DFT results

Calculations on an AsGa3Sb2(100) slab (space group I-4m2) (8.4 Å thick layer) with LDA yield a mean distance to the nearest neighbour of 2.522 Å, a distance between the film's outermost nuclei of 6.928 Å and a shortest distance between two atoms of 2.413 Å.

Calculations on a (11-20) slab of CsICl2 (caesium dichloroiodide) (space group R-3m) (12.0 Å thick layer) with LDA yield a mean distance to the nearest neighbour of 2.762 Å, a distance between the film's outermost nuclei of 9.250 Å and a shortest distance between two atoms of 2.527 Å.

Calculations on a two-dimensional crystal of BiI2SbSe2 (space group Pmc21) (number of layers: 2) with PBE+D3(BJ) yield a mean distance to the nearest neighbour of 2.857 Å, a height between the outermost atoms of 22.44 Å and a mean spacing of the layers of 10.46 Å.

With PBEsol, we obtain for a CGe4Si5(11-20) slab (space group R3m) (7.5 Å thick layer) a mean distance to the nearest neighbour of 2.227 Å, a distance between the film's outermost nuclei of 6.996 Å and a shortest distance between two atoms of 1.802 Å.

With LDA, we obtain for a Ga2NaZn2(100) slab (space group I4/mmm) (4.0 Å thick layer) a mean distance to the nearest neighbour of 2.558 Å, a distance between the film's outermost nuclei of 2.318 Å and a shortest distance between two atoms of 2.429 Å.

Calculations on a R-niobium(V) oxide(100) slab (6.4 Å thick layer) with PBEsol yield a mean distance to the nearest neighbour of 1.872 Å, a distance between the film's outermost nuclei of 4.576 Å and a shortest distance between two atoms of 1.825 Å.

With PBE, we obtain for a (010) slab of Mo2C (dimolybdenum carbide) (space group Pbcn) (12.1 Å thick layer) a mean distance to the nearest neighbour of 2.083 Å, a distance between the film's outermost nuclei of 10.71 Å and a shortest distance between two atoms of 2.024 Å.

Calculations on a sheet of NbS2 (space group P63/mmc) (2 layers) with PBE+D3(BJ) yield a mean distance to the nearest neighbour of 2.466 Å, a height between the outermost atoms of 8.944 Å and a mean spacing of the layers of 5.805 Å.

Calculations on a chalcopyrite-type CuN2P(110) slab (7.7 Å thick layer) with r2SCAN yield a mean distance to the nearest neighbour of 1.707 Å, a distance between the film's outermost nuclei of 7.384 Å and a shortest distance between two atoms of 1.548 Å.

With PBEsol, we obtain for a MnRhS4(010) slab (space group P21/c) (5.5 Å thick layer) (remark: doubtful) a mean distance to the nearest neighbour of 2.204 Å, a distance between the film's outermost nuclei of 4.009 Å and a shortest distance between two atoms of 2.173 Å.

Calculations on a (110) slab of CdO (cadmium(II) oxide) (space group F-43m) (7.3 Å thick layer) with PBE yield a mean distance to the nearest neighbour of 2.147 Å, a distance between the film's outermost nuclei of 5.465 Å and a shortest distance between two atoms of 2.095 Å.

With LDA, we obtain for the (111) surface of L12 MnPt3 (space group Pm-3m) (4.4 Å film) a mean distance to the nearest neighbour of 2.666 Å, a distance between the film's outermost nuclei of 2.202 Å and a shortest distance between two atoms of 2.662 Å.

Calculations on the (100) surface of LaNi2B2C (space group I4/mmm) (7.5 Å film) with PBEsol yield a mean distance to the nearest neighbour of 1.855 Å, a distance between the film's outermost nuclei of 5.824 Å and a shortest distance between two atoms of 1.464 Å.

With PBE, we obtain for an AlAs2Ga(100) slab (space group P-4m2) (6.1 Å thick layer) a mean distance to the nearest neighbour of 2.478 Å, a distance between the film's outermost nuclei of 4.553 Å and a shortest distance between two atoms of 2.453 Å.

With PBEsol, we obtain for a CoNi2Si6(001) slab (space group Immm) (11.4 Å thick layer) a mean distance to the nearest neighbour of 2.300 Å, a distance between the film's outermost nuclei of 9.512 Å and a shortest distance between two atoms of 2.258 Å.

With PBEsol, we obtain for a CuPt-type AsGa2Sb(11-20) slab (4.2 Å thick layer) a mean distance to the nearest neighbour of 2.470 Å, a distance between the film's outermost nuclei of 2.891 Å and a shortest distance between two atoms of 2.418 Å.

Calculations on the (11-20) surface of CdSnP2 (space group R3m) (4.2 Å film) with PBE yield a mean distance to the nearest neighbour of 2.478 Å, a distance between the film's outermost nuclei of 2.935 Å and a shortest distance between two atoms of 2.453 Å.

Calculations on the (001) surface of rock-salt InN (space group Fm-3m) (7.0 Å film) with PBEsol yield a mean distance to the nearest neighbour of 2.301 Å, a distance between the film's outermost nuclei of 4.609 Å and a shortest distance between two atoms of 2.298 Å.

With PBE, we obtain for a (11-20)-oriented slab of AlAs2B (film thickness ~9 Å, {110}-oriented with respect to the parent cubic axes, Sb in place of the outermost As) a mean distance to the nearest neighbour of 2.187 Å, a height between the outermost atoms of 8.951 Å and a distance from a replaced site to the nearest atom of the rest of the film of 2.262 Å.

Calculations on the (11-20) surface of Hg5S3Te2 (space group R3m) (6.6 Å film) with r2SCAN yield a mean distance to the nearest neighbour of 2.565 Å, a distance between the film's outermost nuclei of 5.063 Å and a shortest distance between two atoms of 2.459 Å.

Calculations on a CdMgO3Zn(11-20) slab (space group P3m1) (6.6 Å thick layer) with PBEsol yield a mean distance to the nearest neighbour of 1.945 Å, a distance between the film's outermost nuclei of 5.509 Å and a shortest distance between two atoms of 1.845 Å.

With r2SCAN, we obtain for a hexagonal close-packed yttrium(10-10) slab (12.5 Å thick layer) a mean distance to the nearest neighbour of 3.497 Å, a distance between the film's outermost nuclei of 10.44 Å and a shortest distance between two atoms of 3.441 Å.

Calculations on a B1 zinc(II) oxide(001) slab (10.7 Å thick layer) with PBEsol yield a mean distance to the nearest neighbour of 2.122 Å, a distance between the film's outermost nuclei of 8.575 Å and a shortest distance between two atoms of 2.105 Å.

With PBEsol, we obtain for an AsGaInN(11-20) slab (space group P3m1) (7.5 Å thick layer) a mean distance to the nearest neighbour of 2.072 Å, a distance between the film's outermost nuclei of 6.780 Å and a shortest distance between two atoms of 1.838 Å.

With PBEsol, we obtain for a (110) slab of orthorhombic tridymite (silicon dioxide) (space group C2221) (13.0 Å thick layer) a mean distance to the nearest neighbour of 1.589 Å, a distance between the film's outermost nuclei of 11.52 Å and a shortest distance between two atoms of 1.533 Å.

Calculations on a two-dimensional crystal of HfSnTe8Zr2 (space group P2/m) (1-layer) with PBE+D3(BJ) yield a mean distance to the nearest neighbour of 2.887 Å, a height between the outermost atoms of 3.601 Å, a lattice constant a of 6.899 Å and a lattice constant b of 7.975 Å.

Calculations on a HfZnZr(110) slab (space group I4mm) (4.5 Å thick layer) with PBEsol yield a mean distance to the nearest neighbour of 2.820 Å, a distance between the film's outermost nuclei of 2.470 Å and a shortest distance between two atoms of 2.796 Å.

Calculations on the (001) surface of CsI (space group Fm-3m) (11.4 Å film) with PBEsol yield a mean distance to the nearest neighbour of 3.795 Å, a distance between the film's outermost nuclei of 7.624 Å and a shortest distance between two atoms of 3.778 Å.

With PBEsol, we obtain for the (001) surface of CoF2 (space group P42/mnm) (8.0 Å film) a mean distance to the nearest neighbour of 1.929 Å, a distance between the film's outermost nuclei of 6.363 Å and a shortest distance between two atoms of 1.871 Å.

With PBEsol, we obtain for the (010) surface of Ti2TaMo3 (space group Cmmm) (9.2 Å film) a mean distance to the nearest neighbour of 2.667 Å, a distance between the film's outermost nuclei of 6.939 Å and a shortest distance between two atoms of 2.649 Å.

With r2SCAN+D3(BJ), we obtain for a two-dimensional crystal of GaInSe2 (space group Cm) (number of layers: 2) a mean distance to the nearest neighbour of 2.512 Å, a height between the outermost atoms of 8.318 Å and a mean spacing of the layers of 5.109 Å.

With PBEsol, we obtain for a FeB-type lanthanum monosilicide(010) slab (7.9 Å thick layer) a mean distance to the nearest neighbour of 2.743 Å, a distance between the film's outermost nuclei of 6.120 Å and a shortest distance between two atoms of 2.371 Å.